ordered TiTa$_{0.5}$Nb$_{0.5}$Ru$_{2}$ [#123], neutral point defect B$_{i}$, 32-atom cell, from the pure elements
functional: DFT-PBEsol
defect formation energy: 0.69 eV

InGa3Sb4 [P-4m2], neutral Ga-on-In antisite, 32-atom cell, from the pure elements
functional: DFT (r2SCAN)
defect formation energy: -0.03 eV

rocksalt SnSb, neutral point defect H$_{i}$, 32-atom cell, Sb-rich
functional: DFT (r2SCAN)
defect formation energy: 0.89 eV

ordered Na$_{0.5}$Li$_{0.5}$Ba$_{0.75}$Sr$_{0.25}$H$_{3}$ [#115], neutral point defect Ba$_{Na}$, 40-atom cell, from the pure elements
functional: SevenNet-0 (machine-learned potential)
defect formation energy: 1.26 eV

Na$_{2}$Li$_{4}$InSb [#166], neutral point defect V$_{Na}$, 32-atom cell, from the pure elements
functional: PET-MAD-S 1.6 (machine-learned potential)
defect formation energy: 0.56 eV

MoSiC$_{2}$ [#156], neutral point defect C$_{i}$, 32-atom cell, from the pure elements
functional: rev-vdW-DF2
remark: doubtful: it includes the strain energy of another functional's geometry
defect formation energy: 1.95 eV

Zr$_{5}$CN$_{4}$ [#166], neutral point defect V$_{N}$ (site 2 of 2), 30-atom cell, from the pure elements
functional: MACE-MPA-0 (machine-learned potential)
defect formation energy: 3.03 eV

TaSiC$_{2}$ [#156], neutral point defect Ta$_{Si}$ (site 1 of 3), 36-atom cell, from the pure elements
functional: DFT (LDA)
remark: doubtful: it includes the strain energy of another functional's geometry
defect formation energy: -0.08 eV

GaAl$_{2}$Sb$_{3}$ [#156], neutral point defect V$_{Sb}$ (next to 4 Al), 24-atom cell, from the pure elements
functional: PET-OMat-S (machine-learned potential)
defect formation energy: 3.14 eV

Sc3InN4 [I4/mmm], neutral Sc-on-In antisite, 32-atom cell, from the pure elements
functional: MACE-MPA-0 (machine-learned potential)
defect formation energy: -4.68 eV

ScCl$_{3}$ [#148], neutral point defect V$_{Sc}$, under +1.5% of biaxial strain in the (0001) plane, 32-atom cell, Cl-rich
functional: PBE+D3(BJ)
defect formation energy: 2.35 eV

ScBi$_{2}$SbTe$_{6}$ [#8], neutral point defect Bi$_{i}$, 30-atom cell, from the pure elements
functional: SevenNet-0 (machine-learned potential)
remark: doubtful: it includes the strain energy of another functional's geometry
defect formation energy: 1.65 eV

Ti$_{2}$CSi [#25], neutral point defect V$_{Si}$, under +0.8% of biaxial strain in the (001) plane (on the ordered crystal's own axes), 32-atom cell, from the pure elements
functional: DFT-PBE
remark: doubtful: it includes the strain energy of another functional's geometry
defect formation energy: 1.77 eV

zinc-blende SiGe [F-43m], neutral Ge interstitial, 32-atom cell, Si-rich
functional: PW91
remark: doubtful
defect formation energy: 3.74 eV

SnGeSi4 [P-1], neutral Sn vacancy, 36-atom cell, from the pure elements
functional: DFT-PBEsol
defect formation energy: 3.34 eV

In$_{3}$As$_{2}$Sb [#156], neutral point defect V$_{As}$ (site 1 of 4), 36-atom cell, from the pure elements
functional: SevenNet-l3i5+D3(BJ) (machine-learned potential)
defect formation energy: 1.91 eV

AgInS$_{2}$ [#43], neutral point defect V$_{Ag}$, under -1% of biaxial strain in the (110) plane, 32-atom cell, from the pure elements
functional: PET-MAD-S 1.6 (machine-learned potential)
defect formation energy: 0.69 eV

ordered GaSe$_{0.625}$S$_{0.375}$, neutral point defect V$_{S}$ (site 1 of 3) in a sheet, 32-atom cell, from the pure elements
functional: PBEsol+D3(BJ)
remark: doubtful: it includes the strain energy of another functional's geometry
defect formation energy: 3.15 eV

MoAl$_{5}$ [#2], neutral point defect V$_{Mo}$, 36-atom cell, Mo-rich
functional: DFT-PBEsol
remark: doubtful: it includes the strain energy of another functional's geometry
defect formation energy: 3.05 eV

ordered Sr$_{3}$Al$_{0.5}$Ga$_{0.5}$N$_{3}$ [#174], neutral point defect H$_{i}$, 28-atom cell, from the pure elements
functional: DFT (r2SCAN)
defect formation energy: 0.06 eV

ScZnInO$_{4}$ [#160], neutral point defect V$_{Sc}$, 28-atom cell, from the pure elements
functional: DFT (r2SCAN)
remark: doubtful: it includes the strain energy of another functional's geometry
defect formation energy: 12.87 eV

HfZr2TiSi4 [Pm], neutral Ti vacancy, 32-atom cell, from the pure elements
functional: SevenNet-0 (machine-learned potential)
defect formation energy: 2.83 eV

ordered Ga$_{0.5}$Al$_{0.5}$N [#156], neutral point defect V$_{N}$ (next to 3 Al and 1 Ga), 36-atom cell, from the pure elements
functional: PET-OMat-S (machine-learned potential)
defect formation energy: 4.14 eV

NbMoS$_{4}$ [#187], neutral point defect Mo$_{Nb}$, 24-atom cell, from the pure elements
functional: PBE+D3(BJ)
defect formation energy: 0.42 eV